cubic AlSb, (110) surface, 13.2 Å thick film / LAK / electron affinity: 3.9 eV; vs experiment: electron affinity 3.65 eV (single crystal, (110) face, photoelectric threshold minus gap)
PbCaB4C4 (I422, No. 97) / GGA-PBE / formation energy: 0.0 eV per atom
SiGe (P-6m2, No. 187), Fe substitutional on Si, 1 in every 18 substituted / r²SCAN / net spin moment of the cell: 4 μB / largest spin moment on one atom: 3.113 μB
Bi2InSbTe6 (Pm) / RPBE+D3 (remark: doubtful: the gap is so narrow that the bands may be inverted) / electron effective mass: 0.20 electron masses